Computed values

* SiO2 (No. 140): HSE calculated VBM–CBM gap 7.26 eV; vs experimental value: SiO2 (amorphous, fused silica): band gap 9.0 eV (298 K)
* NaAcTiO4 (P4/nmm): HSE calculated VBM–CBM gap 4.18 eV
* C14H19NO5S (P21): r2SCAN+rVV10 calculated VBM–CBM gap 4.78 eV
* C8H12B2N4O5 (No. 18): HSE calculated VBM–CBM gap 4.84 eV
* ZrTl2I4Br2 (No. 12): HSE calculated VBM–CBM gap 2.56 eV
* calcium lanthanum niobium oxide (Ca2LaNbO6) (No. 146): r²SCAN calculated VBM–CBM gap 4.24 eV
* tetragonal Ho2Ge2O7: HSE (remark: 4f levels left out) calculated VBM–CBM gap 5.77 eV
* AuGe12Si16P3 (No. 1): r²SCAN calculated VBM–CBM gap 0.13 eV
* Y2PtN2 (I4/mmm): HSE calculated VBM–CBM gap 0.00 eV
* strontium uranium phosphide (Sr2UP3) (No. 12): HSE calculated VBM–CBM gap 1.54 eV
* Ba3CdTc2O9 (P-3m1): HSE calculated VBM–CBM gap 1.46 eV
* cadmium beryllium telluride (CdBeTe2) (No. 31): r2SCAN+rVV10 calculated VBM–CBM gap 1.87 eV
* barium tantalum vanadium sulfide (Ba2TaVS6) (No. 12): HSE calculated VBM–CBM gap 1.31 eV
* lead ytterbium fluoride (PbYbF6) (No. 12): HSE calculated VBM–CBM gap 2.37 eV
* cesium rubidium vanadium selenide (CsRb2VSe4) (No. 121): HSE calculated VBM–CBM gap 2.12 eV
* NaBrF6 (No. 148): HSE calculated VBM–CBM gap 5.36 eV
* intermetallic Y4PdSn3 (No. 25): HSE calculated VBM–CBM gap 0.00 eV
* thallium manganese chromium selenide (Tl3Mn2CrSe6) (No. 12): HSE calculated VBM–CBM gap 0.00 eV
* titanium rhodium germanide (TiRhGe) (No. 46): r²SCAN calculated VBM–CBM gap 0.00 eV
* La2ZnAl7 (P-4m2): r²SCAN calculated VBM–CBM gap 0.00 eV
* Cr2K2GeS6 (No. 12): HSE calculated VBM–CBM gap 2.18 eV
* NbNaCsOF5 (No. 60): HSE calculated VBM–CBM gap 6.44 eV
* LiPd2In (I4/mmm): r²SCAN calculated VBM–CBM gap 0.00 eV
* thallium actinium manganese oxide (Tl2AcMnO6) (No. 1): HSE calculated VBM–CBM gap 1.59 eV
* calcium bismuth tantalum oxide (CaBi2TaO8) (No. 65): r²SCAN calculated VBM–CBM gap 0.00 eV
* chromium hafnium vanadium oxide (CrHfVO6) (No. 102): HSE calculated VBM–CBM gap 2.01 eV
* C10H23NO4 (No. 2): HSE calculated VBM–CBM gap 5.20 eV
* palladium hafnium fluoride (Pd2HfF8) (No. 12): r²SCAN calculated VBM–CBM gap 2.15 eV
* CsAsPo2 (No. 166): HSE calculated VBM–CBM gap 0.42 eV
* ε-Cu3Sb (Pmmn): HSE calculated VBM–CBM gap 0.00 eV
* MgIr3Al2 (P4/mmm): r²SCAN calculated VBM–CBM gap 0.00 eV
* C12H24Br2FeN24O6 (P-1): HSE calculated VBM–CBM gap 1.91 eV